{"compound": "one additional B atom incorporated in an amorphous MoN matrix", "system": "in one cell, at the most stable site, with nearby atoms N 1.46, N 1.50, Mo 2.30, Mo 2.41, Mo 2.48, Mo 2.51, Mo 2.56, Mo 2.61 Å away, without zero-point energy", "method": "r2SCAN meta-GGA", "remark": "not checked against measurements; a learned potential made the glass", "solution energy at the most stable site (per atom, from α-rhombohedral B) [eV]": -1.15}
{"compound": "one additional O atom incorporated in an amorphous Ti42Si8N50 matrix", "system": "averaged over supercells, no ZPE correction", "method": "PBEsol on rescaled r2SCAN geometries", "remark": "not checked against measurements; a learned potential made the glass", "solution energy at the most stable site (per atom, from triplet O2 gas) [eV]": -4.40}
{"compound": "one additional O atom incorporated in an amorphous W2N matrix", "system": "single-cell value, strongest binding site, W neighbor distances 2.00/2.06/2.10/2.11 Å, w/o ZPE", "method": "r2SCAN meta-GGA", "remark": "not checked against measurements; a cell of the glass isn't fully settled; a learned potential made the glass", "solution energy at the most stable site (per atom, from triplet O2 gas) [eV]": -2.96}
{"compound": "one additional C atom incorporated in an amorphous TiSi matrix", "system": "in one cell, at the most stable site, with nearby atoms Si 1.88, Ti 2.04, Ti 2.12, Ti 2.14, Ti 2.20, Ti 2.35 Å away, without zero-point energy", "method": "PBEsol on rescaled r2SCAN geometries", "remark": "not checked against measurements; a learned potential made the glass", "solution energy at the most stable site (per atom, from diamond) [eV]": -0.55}